Calculated properties

crystal, system, functional, remark, defect–domain-wall binding energy (positive = attractive) [eV], unsigned energy difference of the defect between the two domains [eV]
substitutional Be on the Al site at the 180° domain wall lying in the (11-20) plane of wurtzite AlN, "armchair polarity inversion boundary, -1 charge state, one defect for every 107 Å² of boundary", PBEsol on r2SCAN+rVV10 geometries, "not checked against measurements; uncorrected for its images' field, which can attract the wall", 0.117, 0.000
substitutional Sc on the Al site at the 180° domain wall lying in the (21-30) plane of wurtzite AlN, "IDB* with kinks every 2½ cells, wall stepping by motion of these kinks, +2% biaxial strain perpendicular to the polar axis, charge state 0, one defect per 82 Å² of wall area", PBEsol on r2SCAN+rVV10 geometries, not checked against measurements, 0.130, 0.000